{"formula": "HfMoN2", "sg": "P-6m2", "case": "-0.75% biaxial strain in the (0001) plane", "xc": "DFT-PBEsol", "density of states within about 0.2 eV of the Fermi level [states/eV per atom]": 0.600, "mean Fermi velocity [10⁵ m/s]": 2.719, "energy relative to the unstrained cell [meV/atom]": 2.218, "mean in-plane stress, positive in tension [GPa]": -3.944}
{"formula": "HfZrTiN3", "sg": "P3m1", "xc": "vdW-DF-C09", "density of states within about 0.2 eV of the Fermi level [states/eV per atom]": 0.331}